DFT results

compound  case  functional  remark  binding energy of the solute–V_W pair at neighbouring sites (positive = bound) [eV]
Y on W's site in amorphous W64B20N16  mean over sites  r2SCAN meta-GGA  not checked against measurements; a learned potential made the glass; only 2 sites gave a value; sites were chosen for an easy hop of the host's atom  0.94